DFT results

Task: estimate the HSE12s result for rhombohedral SrCO3 (R3m, #160) (-1% uniaxial strain along [1-100]).
Answer: theoretical bandgap energy 6.68 eV

Q: What does GAM give for hexagonal LaCd3Al2 (P6/mmm, #191)?
A: The density of states within about 0.2 eV of the Fermi energy is 0.627 states/eV per atom.

Task: estimate the CHGNet 0.3.0+D3(BJ) (machine-learned potential) result for triclinic Ga4Te3Se3 (P1, #1) (at 4 GPa).
Answer: atomic volume 24.3 Å^3/atom

Q: What does r2SCAN give for Cu3Au-type MnPt3 (+2% biaxial strain in the (111) plane, other dimensions held)?
A: The average distance from each atom to its closest neighbor is 2.783 Å, the minimum distance from Mn to its nearest neighbors is 2.783 Å and the longest Mn–X distance (X = first-shell neighbor) is 2.820 Å.

Task: estimate the SCAN result for tetragonal PdAu2In (P4/mmm, #123).
Answer: density of states within about 0.2 eV of the Fermi energy 0.410 states/eV per atom and average Fermi velocity 7.316 10⁵ m/s

Q: What does LDA give for tetragonal CaPdCuGa2 (I-4m2, #119) (remark: doubtful: it relaxed to a cell whose proportions differ from the given one's by over 8%)?
A: The density of states within about 0.2 eV of the Fermi energy is 0.508 states/eV per atom.

Task: estimate the LDA result for MgCdS2 (I-42d).
Answer: atomic volume 22.8 Å^3/atom

Task: estimate the WC result for K2NiF4-type Ca2SiO4 (I4/mmm) (+4.5% shear strain between [001] and [100]).
Answer: strain energy 7.189 meV/atom and shear stress component 4.797 GPa

Task: estimate the optB88-vdW result for trigonal YSc5N6 (P-3m1, #164).
Answer: theoretical bandgap energy 0.00 eV

Task: estimate the mBJ result for rhombohedral SrIn2SnO6 (R3, #146).
Answer: electron band mass 0.34 m0

Q: What does MACE-MPA-0 (machine-learned potential) give for orthorhombic MgSiN2 (Pna21) (+1.2% uniaxial strain along [100])?
A: The strain energy is 1.137 meV/atom and the uniaxial normal stress (compression negative) is 2.809 GPa.

Task: estimate the r2SCAN result for orthorhombic BaCaIr2Ge6 (Amm2, #38).
Answer: atomic volume 20.4 Å^3/atom

Q: What does r2SCAN give for orthorhombic InGa3NAs3 (Amm2, #38) (remark: without LO-TO splitting)?
A: The highest-frequency Γ mode without LO–TO splitting is 452 cm-1.

Task: estimate the HSE06 result for Sn5SSe2Te2 (R3m) (remark: doubtful: this method may have relaxed the cell to another structure than the given one).
Answer: theoretical bandgap energy 0.35 eV

Task: estimate the PBEsol result for InAl4Sb5 (Imm2).
Answer: longitudinal wave speed c_L in a polycrystal 4.375 km s⁻¹, transverse acoustic velocity v_T in polycrystalline form 2.437 km s⁻¹ and elastic-constant Debye temperature T_D 259.6 K

Task: estimate the HISS result for tetragonal HfZr3Pt2 (P4mm, #99).
Answer: atomic volume 19.7 Å^3/atom

Task: estimate the PBEsol result for trigonal NaLi2AcP2 (P-3m1, #164) (-4.5% biaxial strain in the (0001) plane, other dimensions held) (remark: doubtful).
Answer: static dielectric constant 23.9

Q: What does PET-OMAD-S (machine-learned potential) give for Cd4Cu4As3P (I4mm) (on the lattice of Mg4Cu4As3P)?
A: The lowest Γ-point phonon frequency excluding acoustic modes (imaginary reported as negative) is 45.04 cm-1.

Q: What does MACE-MPA-0 (machine-learned potential) give for cubic ZrAgNi4 (F-43m, #216) (remark: without LO-TO splitting)?
A: The highest-frequency Γ mode without LO–TO splitting is 301 cm-1.

Task: estimate the r2SCAN result for zinc-blende BeSe.
Answer: maximum zone-centre phonon frequency ω_max of the modelled cell 610.9 cm-1

Q: What does HSE06+D3(BJ) give for monoclinic Ca2CdI2Br4 (C2/m, #12)?
A: The E_f is -1.93 eV per atom.

Task: estimate the r2SCAN+D4 result for Ca2ZnCd3Ga2Al2 (C2).
Answer: atomic volume 21.2 Å^3/atom

Task: estimate the PET-MAD-S 1.6 (machine-learned potential) result for hexagonal Mg3N2 (P63/mmc, #194).
Answer: atomic volume 12.4 Å^3/atom

Task: estimate the PBEsol result for tetragonal Zn8SeTe7 (P-42m, #111).
Answer: elastic-constant Debye temperature T_D 229.4 K

Q: What does LDA give for cubic Sn3Si5 (P-43m, #215)?
A: The elastic tensor component C44 is 57.68 GPa, the isotropic Poisson ratio (VRH) is 0.233, the estimated Vickers hardness (empirical correlation) is 7.121 GPa, the longitudinal wave speed c_L in a polycrystal is 5.634 km s⁻¹, the transverse acoustic velocity v_T in polycrystalline form is 3.323 km s⁻¹ and the elastic-constant Debye temperature T_D is 379.3 K.

Q: What does HSE06 give for tetragonal Sc2CuSi2 (P4/mbm, #127)?
A: The lowest Γ-point phonon frequency excluding acoustic modes (imaginary reported as negative) is 96.70 cm-1.

Q: What does HSE06 give for rhombohedral MgZn2In2O6 (R3m, #160) (+2% biaxial strain in the (11-20) plane)?
A: The theoretical lowest direct bandgap is 2.556 eV.

Task: estimate the PET-OMat-S (machine-learned potential) result for triclinic Hg3Mg2Zn2Se7 (P1, #1).
Answer: bulk modulus B 46 GPa

Task: estimate the PBEsol result for AuZrAsO5 (C2/c).
Answer: theoretical bandgap energy 2.09 eV

Task: estimate the PET-OMat-S (machine-learned potential) result for HfIr2Ga (I4/mmm).
Answer: E_f -0.81 eV per atom

Task: estimate the HSE06 result for hexagonal Ga2S3 (P61) (-2% biaxial strain in the (0001) plane).
Answer: theoretical lowest direct bandgap 2.959 eV
In experiments on unstrained Ga2S3 (Cc), the band gap is 3.2 eV.

Task: estimate the optB88-vdW result for BaPtZn2Ge (I4mm).
Answer: theoretical bandgap energy 0.00 eV